Within r²SCAN, LaCrAl11 (#12) is found to have a max. atomic-sphere spin moment m_s of 2.47 μ_B.
Within r²SCAN, Tl2MnGaO6 (#1) is found to have a max. atomic-sphere spin moment m_s of 3.23 μ_B.
Rh2VSn (#139) was studied in r²SCAN, where its max. atomic-sphere spin moment m_s equals 1.80 μ_B.
ScTiGa2 (#123) was studied in r²SCAN, where its max. atomic-sphere spin moment m_s equals 1.23 μ_B.
La6IrO12 (R-3) was studied in r²SCAN, where its max. atomic-sphere spin moment m_s equals 1.22 μ_B.
Within r²SCAN, La2Cr2Ge2N (C2/m) is found to have a max. atomic-sphere spin moment m_s of 2.50 μ_B.
Within r2SCAN+U+rVV10, MnNbOF5·4H2O (#4) is found to have a max. atomic-sphere spin moment m_s of 4.22 μ_B and a stabilization energy of the best altermagnetic state over the best competing magnetic state of -1.1 meV per magnetic atom.
Li2Cu2TeO6 (C2/m) was studied in r2SCAN+U, where its max. atomic-sphere spin moment m_s equals 0.68 μ_B.
Within r²SCAN, Y4FeZn (#15) is found to have a max. atomic-sphere spin moment m_s of 2.34 μ_B.
Cs2PaAt6 (#225) was studied in r2SCAN+rVV10, where its max. atomic-sphere spin moment m_s equals 1.06 μ_B.
Within r²SCAN, MgMnRh4Ga2 (#123) is found to have a max. atomic-sphere spin moment m_s of 3.83 μ_B.
Within r2SCAN+U, Cu2Mn(PO4)2 (P1) is found to have a max. atomic-sphere spin moment m_s of 4.16 μ_B.
Within r²SCAN, GdCuOSe (#129) is found to have a max. atomic-sphere spin moment m_s of 6.84 μ_B.
Rb2US3 (C2/m) was studied in r2SCAN+rVV10, where its max. atomic-sphere spin moment m_s equals 1.97 μ_B.
CaCuW2O8 (P-1) was studied in r2SCAN+U, where its max. atomic-sphere spin moment m_s equals 0.70 μ_B.
YZrIn2 (#123) was studied in r²SCAN, where its max. atomic-sphere spin moment m_s equals 0.30 μ_B.